| Formula | Space group | System | Theory | Remark | Result | experiment |
|---|---|---|---|---|---|---|
| ZrSn | Cmcm | - | r²SCAN | doubtful: it includes the strain energy of another functional's geometry | E_form -0.50 eV/atom | - |
| aluminum antimonide (AlSb) | P6_3/mmc, hexagonal | - | r²SCAN+D3(BJ) | doubtful: it includes the strain energy of another functional's geometry | E_form 0.01 eV/atom | AlSb (F-43m): formation enthalpy -50.2 kJ/mol |
| Th2CuAgP2O2 | P-4m2, tetragonal | - | OFR2 | - | R at 589 nm 45.37 %; real part of the complex refractive index at 589 nm 4.629; k (589 nm) 1.485; real part of the complex refractive index at 193 nm 2.171; k (193 nm) 1.833 | - |
| calcium nickel tin germanide (CaNiSnGe2) | I4mm, tetragonal | - | PET-OMat-S (machine-learned potential) | - | compression modulus 71 GPa | - |
| Ta2V2GeSi | P4mm, tetragonal | - | r²SCAN | - | density of states N(E) averaged over approximately EF ± 0.4 eV 0.524 states/eV per atom | - |
| MgSiO3 post-perovskite | Cmcm | - | mBJ | - | CBM effective mass 0.42 m0 | - |
| Y-Zn-Mg compound Y2ZnMg | P4/mmm, tetragonal | - | HSE06 | doubtful: it includes the strain energy of another functional's geometry | E_form -0.27 eV/atom | - |
| AgF2 | Immm | - | r²SCAN+D3(BJ) | doubtful | average nearest-neighbor distance 2.119 Å; lattice parameter b 4.443 Å; lattice parameter c 5.438 Å | - |
| indium sulfide (InS) | Pnnm, orthorhombic | - | GGA-PBEsol | - | reciprocal of the direction-averaged inverse hole effective mass 0.326 m0; median of the optical transition energies 3.750 eV | - |
| HfTiPd6 | P4/mmm | 1 + 1 superlattice | GGA-PBEsol | - | E_form -0.78 eV/atom | - |
| La2Ni2Sn2SiGe | Amm2, orthorhombic | superlattice with 1/1 periodicity | GGA-PBEsol | - | cell volume per atom 20.5 Å³ per atom | - |
| Hf2ZrTiC2Si2 | P1 | 2 + 2 superlattice | GGA-PBEsol | - | calculated band gap 0.00 eV | - |
| Ti-W-Mn-Co compound Ti2W4MnCo | P-4m2, tetragonal | superlattice with 1/1 periodicity | MACE-MPA-0 (machine-learned potential) | - | compression modulus 230 GPa | - |
| scheelite-type BaMoO4 | I4_1/a, tetragonal | - | HSE06+BSE | - | ground-state direct-exciton binding energy 1.999 eV; energy of the first bright exciton 3.837 eV; BSE refractive index at 589 nm 1.990 | - |
| zinc cadmium arsenide (ZnCdAs4) | P222_1, orthorhombic | superlattice with 2/2 periodicity | GGA-PBEsol | - | crystal density 5.817 g/cc; average nearest-neighbor distance 2.500 Å; unit-cell edge length a 4.512 Å; lattice parameter b 7.845 Å; lattice parameter c 7.702 Å; average distance from Cd to its 4 nearest neighbors 2.684 Å | - |
| sodium strontium antimonide (NaSrSb) | F-43m, cubic | - | HSE06 | - | CBM effective mass 0.19 m0 | - |
| lanthanum gadolinium tantalum oxide (LaGdTa2O8) | P2, monoclinic | superlattice with 1/1 periodicity | MACE-MPA-0 (machine-learned potential) | - | cell volume per atom 13.6 Å³ per atom | - |
| HfZrNi2Au2Si4 | P-4m2, tetragonal | superlattice with 2/2 periodicity | GGA-PBEsol | - | calculated band gap 0.00 eV | - |
| manganese boride (Mn2B) | I4/mcm, tetragonal | - | RPA@PBEsol | doubtful: it includes the strain energy of another functional's geometry | E_form -0.38 eV/atom | formation enthalpy -91.6 kJ/mol (tetragonal, 298 K) |
| Hf4C2TeSe | R3m, rhombohedral | superlattice with 1/1 periodicity | GGA-PBEsol | - | density of states N(E) averaged over approximately EF ± 0.4 eV 0.168 states/eV per atom | - |
| Hg2CuTi-type Mn2CoGe | - | - | r²SCAN | doubtful: the average over energy may be far from the value at the Fermi level itself, and can even change the other way | spin polarisation of the electronic states near the Fermi level -35.98 % | - |
| ZrGeO4 | I4_1/amd, tetragonal | - | TM | - | CBM effective mass 0.61 m0 | - |
| Cr2Ru5Rh5 | Pmma | 2 + 2 superlattice | r²SCAN | - | density of states N(E) averaged over approximately EF ± 0.4 eV 1.093 states/eV per atom | - |
| Cd-Co-Ni-In compound CdCoNiIn | F-43m, cubic | - | LDA | not the ground state | net spin moment 0.06 μB per atom | - |